First-principles data

Cu$_2$BiPrO$_2$S$_2$ (space group P4mm) by r²SCAN → nearest neighbours (Bi–O) 2.27 Å, nearest neighbours (Cu–S) 2.34 Å, nearest neighbours (Pr–O) 2.39 Å
GaCsCl$_3$ (space group P$\bar{1}$) by r2SCAN+rVV10 → nearest neighbours (Ga–Cl) 2.23 Å, nearest neighbours (Cs–Cl) 3.52 Å
C$_7$H$_5$BF$_2$O$_3$ (space group P2$_1$/c) by r2SCAN+rVV10 → nearest neighbours (H–O) 0.98 Å, nearest neighbours (C–H) 1.08 Å, nearest neighbours (C–O) 1.22 Å, nearest neighbours (C–F) 1.34 Å, nearest neighbours (B–O) 1.35 Å, nearest neighbours (C–C) 1.38 Å
Rb2ZrF6 (space group P-3m1) by r²SCAN → nearest neighbours (Zr–F) 2.02 Å, nearest neighbours (Rb–F) 2.89 Å
Cs$_2$AmAs$_2$O$_8$ (space group I4$_1$/amd) by r²SCAN → nearest neighbours (As–O) 1.69 Å, nearest neighbours (Am–O) 2.31 Å, nearest neighbours (Cs–O) 2.98 Å
RhSr$_2$Rb$_3$O$_6$ (space group C2/m) by r²SCAN → nearest neighbours (Rh–O) 2.01 Å, nearest neighbours (Sr–O) 2.49 Å, nearest neighbours (Rb–O) 2.76 Å
Rb2NaIrH6 (space group Fm-3m) by r²SCAN → nearest neighbours (Ir–H) 1.69 Å, nearest neighbours (Na–H) 2.46 Å, nearest neighbours (Rb–H) 2.96 Å
bromide of Millon's base (Hg$_2$NBr) (space group P6$_3$/mmc) by r2SCAN+rVV10 → nearest neighbours (Hg–N) 2.03 Å, nearest neighbours (Hg–Br) 3.32 Å
VFeRuGa (space group F-43m) by r²SCAN → nearest neighbours (Fe–Ga) 2.53 Å, nearest neighbours (V–Fe) 2.53 Å, nearest neighbours (V–Ru) 2.53 Å
AlWTaTi (space group P4mm) by r²SCAN → nearest neighbours (Ti–W) 2.74 Å, nearest neighbours (Ta–W) 2.75 Å, nearest neighbours (Ti–Al) 2.79 Å
Ga$_3$Rh$_4$Fe (space group P4/mmm) by r²SCAN → nearest neighbours (Rh–Ga) 2.59 Å, nearest neighbours (Fe–Rh) 2.60 Å
Pd$_6$MoNb (space group Pmm2) by r²SCAN → nearest neighbours (Pd–Pd) 2.70 Å, nearest neighbours (Mo–Pd) 2.72 Å, nearest neighbours (Nb–Pd) 2.73 Å
TmO$_2$H$_2$Br (space group P2$_1$/m) by r2SCAN+rVV10 → nearest neighbours (O–H) 0.97 Å, nearest neighbours (Tm–O) 2.27 Å, nearest neighbours (H–Br) 2.60 Å
InCu$_3$Ba$_2$ (space group Fmmm) by r²SCAN → nearest neighbours (Cu–Cu) 2.47 Å, nearest neighbours (Cu–In) 2.68 Å, nearest neighbours (Ba–Cu) 3.37 Å, nearest neighbours (Ba–In) 3.55 Å
DyO$_2$H$_2$Br (space group P2$_1$/m) by r2SCAN+rVV10 → nearest neighbours (O–H) 0.97 Å, nearest neighbours (Dy–O) 2.31 Å, nearest neighbours (H–Br) 2.58 Å
Pt$_4$Ni$_7$Ge (space group Cm) by r²SCAN → nearest neighbours (Ni–Ge) 2.43 Å, nearest neighbours (Ni–Ni) 2.48 Å, nearest neighbours (Ni–Pt) 2.51 Å
SnInAg (space group P1) by r²SCAN → nearest neighbours (Ag–Ag) 2.81 Å, nearest neighbours (Ag–In) 2.82 Å, nearest neighbours (Ag–Sn) 2.86 Å
A-site-ordered perovskite Mn$_4$Cu$_3$YO$_{12}$ (space group Im$\bar{3}$) by r2SCAN+U → nearest neighbours (Mn–O) 1.92 Å, nearest neighbours (Cu–O) 1.96 Å, nearest neighbours (Y–O) 2.52 Å
Cr$_2$LiP$_3$O$_{10}$ (space group P2$_1$/m) by r2SCAN+U → nearest neighbours (P–O) 1.50 Å, nearest neighbours (Li–O) 1.93 Å, nearest neighbours (Cr–O) 2.01 Å
ordered Mg$_3$In$_{0.75}$Al$_{0.25}$ (space group P4/mmm) by r²SCAN → nearest neighbours (Mg–Al) 3.08 Å, nearest neighbours (Mg–Mg) 3.08 Å, nearest neighbours (Mg–In) 3.14 Å
InZn$_3$Sr$_2$Ge$_4$ (space group P$\bar{4}$m2) by r²SCAN → nearest neighbours (Zn–Ge) 2.49 Å, nearest neighbours (In–Ge) 2.73 Å, nearest neighbours (Sr–Ge) 3.37 Å
PuInK$_2$F$_8$ (space group I$\bar{4}$m2) by r²SCAN → nearest neighbours (In–F) 2.24 Å, nearest neighbours (Pu–F) 2.40 Å, nearest neighbours (K–F) 2.59 Å
GaCmO$_3$ (space group Pnma) by r²SCAN → nearest neighbours (Ga–O) 1.98 Å, nearest neighbours (Cm–O) 2.34 Å
TaMnCa$_2$O$_6$ (space group P2$_1$/c) by r2SCAN+U → nearest neighbours (Mn–O) 1.90 Å, nearest neighbours (Ta–O) 1.97 Å, nearest neighbours (Ca–O) 2.34 Å
silver tellurite (Ag$_2$TeO$_3$) (space group P2$_1$/c) by r²SCAN → nearest neighbours (Te–O) 1.89 Å, nearest neighbours (Ag–O) 2.35 Å
C$_9$H$_6$Cd$_2$Cl$_3$N$_7$ (space group P2$_1$) by r2SCAN+rVV10 → nearest neighbours (Cd–Cl) 2.55 Å
MgScY$_2$ (space group Cmmm) by r²SCAN → nearest neighbours (Y–Mg) 3.34 Å, nearest neighbours (Y–Sc) 3.34 Å
ZnRhCoFe (space group F$\bar{4}$3m) by r²SCAN → nearest neighbours (Co–Zn) 2.53 Å, nearest neighbours (Fe–Co) 2.53 Å, nearest neighbours (Fe–Rh) 2.53 Å
Pt$_4$Mg$_3$Sc (space group Pmma) by r²SCAN → nearest neighbours (Mg–Pt) 2.74 Å, nearest neighbours (Sc–Pt) 2.77 Å
AlZn$_5$Ca$_2$ (space group Cmcm) by r²SCAN → nearest neighbours (Zn–Zn) 2.53 Å, nearest neighbours (Zn–Al) 2.57 Å, nearest neighbours (Ca–Zn) 3.10 Å
ThK$_2$F$_6$ (space group Immm) by r²SCAN → nearest neighbours (Th–F) 2.27 Å, nearest neighbours (K–F) 2.68 Å
BaSrCN$_2$Br$_2$ (space group Cm) by r²SCAN → nearest neighbours (C–N) 1.23 Å, nearest neighbours (Sr–N) 2.64 Å, nearest neighbours (Ba–N) 2.77 Å, nearest neighbours (Sr–Br) 3.18 Å, nearest neighbours (Ba–Br) 3.22 Å